First-principles data

According to HSE06, the (110) surface of ScCuSnS3 in Cmc21 (3.6 Å film) has an avg. NN distance r_NN of 2.355 Å, a z_max − z_min of the slab's atomic positions of 4.133 Å and a shortest interatomic distance of 2.229 Å. According to HSE06, the (10-10) surface of FrRb2Br3 in P-3m1 (4.3 Å film) has an avg. NN distance r_NN of 3.232 Å, a z_max − z_min of the slab's atomic positions of 3.815 Å and a shortest interatomic distance of 3.116 Å. According to r2SCAN, the Ti4C2AsP(11-20) surface in P-6m2 (7.8 Å film) has an avg. NN distance r_NN of 2.179 Å, a z_max − z_min of the slab's atomic positions of 7.116 Å and a shortest interatomic distance of 2.041 Å. According to r2SCAN, the (100) surface of IrRhCo2 in I-4m2 (5.4 Å film) has an avg. NN distance r_NN of 2.569 Å, a z_max − z_min of the slab's atomic positions of 3.667 Å and a shortest interatomic distance of 2.561 Å. According to HSE06, the (010) surface of HgTl2SnI4 in C2/m (9.3 Å film) has an avg. NN distance r_NN of 3.170 Å, a z_max − z_min of the slab's atomic positions of 7.404 Å and a shortest interatomic distance of 2.923 Å. At the HSE06 level, the CaTiN2(1 0 0) surface in Pmmn (5.4 Å film) shows an avg. NN distance r_NN of 1.992 Å, a z_max − z_min of the slab's atomic positions of 3.815 Å and a shortest interatomic distance of 1.768 Å. At the r2SCAN level, the YbAl2Si2(11-20) surface in P-3m1 (4.1 Å film) shows an avg. NN distance r_NN of 2.559 Å, a z_max − z_min of the slab's atomic positions of 2.446 Å and a shortest interatomic distance of 2.475 Å. According to HSE06, the (010) surface of Sr2FeNbO6 in P21/c (8.3 Å film) (remark: not the ground state) has an avg. NN distance r_NN of 2.017 Å, a z_max − z_min of the slab's atomic positions of 7.616 Å and a shortest interatomic distance of 1.772 Å. According to HSE06, the SrSeO3(0 0 1) surface in P2_1/m (6.2 Å film) has an avg. NN distance r_NN of 1.876 Å, a z_max − z_min of the slab's atomic positions of 4.541 Å and a shortest interatomic distance of 1.672 Å. According to r2SCAN, the BaZn2AsSb(1 0 0) surface in P4/nmm (7.3 Å film) has an avg. NN distance r_NN of 2.775 Å, a z_max − z_min of the slab's atomic positions of 4.979 Å and a shortest interatomic distance of 2.589 Å. At the PBEsol level, a (0001) film of Fe2Co2Ge (about 12 Å thick (on the ordered crystal's own axes), with Ni for the outermost Fe) shows an avg. NN distance r_NN of 2.367 Å, a vertical distance between the top and bottom atoms of 11.20 Å and a separation between a replacement atom and the closest atom in the rest of the thin film of 2.359 Å. According to PBEsol, the (11-20) surface of SnGe3S2Se2 in R3m (5.9 Å film) has an avg. NN distance r_NN of 2.440 Å, a z_max − z_min of the slab's atomic positions of 3.985 Å and a shortest interatomic distance of 2.211 Å. According to r2SCAN, the Sn2Ge3SeTe4(1 0 0) surface in Imm2 (4.2 Å film) has an avg. NN distance r_NN of 2.781 Å, a z_max − z_min of the slab's atomic positions of 2.237 Å and a shortest interatomic distance of 2.600 Å. According to HSE06, the ZnHfN2(1 1 0) surface in I-42d (5.0 Å film) has an avg. NN distance r_NN of 1.979 Å, a z_max − z_min of the slab's atomic positions of 3.611 Å and a shortest interatomic distance of 1.920 Å. According to PBEsol, a (10-10) film of AuGa (about 10 Å thick, with In for the outermost Ga) has an avg. NN distance r_NN of 2.659 Å, a vertical distance between the top and bottom atoms of 9.568 Å and a separation between a replacement atom and the closest atom in the rest of the thin film of 2.823 Å. According to r2SCAN+D3(BJ), a sheet of TaMo2S3Se3 in Cm (2 layers) has an avg. NN distance r_NN of 2.460 Å, a vertical distance between the top and bottom atoms of 9.636 Å and an average interlayer spacing of 6.251 Å.